rhombohedral KZn₂BO₃Cl₂ [R32, rhombohedral] / PBEsol (remark: without LO-TO splitting) / highest phonon wavenumber at q = 0 (without LO–TO splitting): 1256 cm^-1
rhombohedral LaPdNiZn [R3m, rhombohedral] / MS1 / DOS within ~0.2 eV of E_F: 0.473 states/eV per atom / average band velocity magnitude at E_F: 4.525 10⁵ m/s